DFT results

monoclinic HfZr2CrC4 (C2/m, monoclinic) by MACE-MPA-0 (machine-learned potential) -> Hill shear modulus 155.9 GPa, modulus of elasticity (Hill average) 377.7 GPa, ν (Hill average) 0.211, aggregate compressional wave velocity V_P 7.260 km s⁻¹, speed of sound (shear waves, polycrystal) 4.393 km s⁻¹, Debye temperature from elastic constants 634.2 K
orthorhombic PbZn2O3 (Immm, orthorhombic) by DFT-r2SCAN -> Hill shear modulus 49.67 GPa, modulus of elasticity (Hill average) 133.2 GPa, ν (Hill average) 0.340, aggregate compressional wave velocity V_P 4.916 km s⁻¹, speed of sound (shear waves, polycrystal) 2.419 km s⁻¹
rhombohedral HgZn6S7 (R3m, rhombohedral) by Stillinger-Weber (force field) -> Hill shear modulus 22.03 GPa, modulus of elasticity (Hill average) 60.30 GPa, elastic stiffness c11 102.9 GPa, elastic stiffness c12 58.17 GPa, elastic stiffness c13 62.77 GPa, elastic stiffness c33 119.1 GPa
tetragonal WMn2Ge (P4/mmm, tetragonal) by MACE-MPA-0 (machine-learned potential) -> Hill shear modulus 69.85 GPa, modulus of elasticity (Hill average) 181.8 GPa, elastic stiffness c11 183.3 GPa, elastic stiffness c12 126.8 GPa, elastic stiffness c13 114.3 GPa, elastic stiffness c33 327.5 GPa